First-principles data

TiFe4Ga3 (Pmmm)
functional: r2SCAN
V/N: 13 Å3/atom

AlPtMgBa (R3m)
functional: r2SCAN
V/N: 27 Å3/atom

Nb3Ge2 (P4/mbm)
functional: r2SCAN
V/N: 17 Å3/atom

Ni8SbP2 (C2/m)
functional: r2SCAN
V/N: 12 Å3/atom